Simulation summary

At the GGA-PBEsol level, RbK2WS4 (I-42m) (remark: doubtful: the cell and its end members may not have kept one structure) shows an energy of mixing from K3WS4 and Rb3WS4 in the I-43m structure of 0.588 meV/atom.
According to r²SCAN, tetragonal Rb$_{2}$KWS$_{4}$ (I$\bar{4}$2m) (remark: doubtful: the cell and its end members may not have kept one structure) has an energy of mixing from K3WS4 and Rb3WS4 in the I-43m structure of 0.371 meV/atom.